Simulation summary

r2SCAN+U predicts that BiFeO6SrTi in Pc has a calculated direct band gap of 2.60 eV.